Simulation summary

* 7 at.% F-doped silica glass (SiOF) modeled as Si36F8O68, reaction Si-F + H2S → Si-SH + HF of one molecule with one Si-F bond, at one 1.58 Å bond picked as typical, with the attacked Si bonded to F at 1.58, O at 1.60, O at 1.62 and O at 1.62 Å, and the leaving F to 1 Si: rev-vdW-DF2 on r2SCAN+rVV10 geometries (remark: not checked against measurements; the glass is a bond-switching model) reactant complex energy with respect to the isolated molecule and the empty glass -0.41 eV
* Si22C22O33H66 model of organosilicate glass (SiCOH) with a methyl-to-silicon ratio of 1, reaction Si-O + H2S → Si-SH + H-O of one molecule with one Si-O bond, at one 1.63 Å bond picked as typical, with the attacked Si bonded to 3 O and 1 C, and the leaving O to 2 Si at an angle of 133° to the bond: PBE0-D3(BJ) on r2SCAN+rVV10 geometries (remark: not checked against measurements; the glass is a bond-switching model) reactant complex energy with respect to the isolated molecule and the empty glass -0.02 eV
* SnO2 in the amorphous state, reaction Sn-O + H2O → Sn-OH + H-O of one molecule with one Sn-O bond, at one 2.05 Å bond picked as typical, with the attacked Sn bonded to 6 O, and the leaving O to 3 Sn at angles of 102° and 130° to the bond: r2SCAN on r2SCAN+rVV10 geometries (remark: not checked against measurements; a learned potential made the glass; other bonds change too; the search is unsure in glasses with a metal; includes a lasting rearrangement of the glass) reactant complex energy with respect to the isolated molecule and the empty glass 1.58 eV
* GeSe in the amorphous state, reaction Ge-Ge + H2 → Ge-H + H-Ge of one molecule with one Ge-Ge bond, at one 2.52 Å bond picked as typical, with the attacked Ge bonded to 4 Ge, and the leaving Ge to 2 Se and 2 Ge at angles of 85°, 114° and 120° to the bond: rev-vdW-DF2 on r2SCAN+rVV10 geometries (remark: not checked against measurements; a learned potential made the glass) reactant complex energy with respect to the isolated molecule and the empty glass 0.21 eV